Calculated properties

cubic diamond (carbon), point defect Cu_i, neutral, 1 unpaired electron by r²SCAN (remark: rough, as its electronic state depends on the k-points; rough, as an atom is too loosely held to be harmonic; the force constants are rough) → stretching force constant between Cu and C (the 2 nearest C) 27.9 eV/Å², stretching force constant between Cu and C (the 3rd to 4th nearest C) 17.8 eV/Å², stretching force constant between Cu and C (the 5th nearest C) 14.8 eV/Å², stretching force constant between Cu and C (the 6th nearest C) 13.9 eV/Å²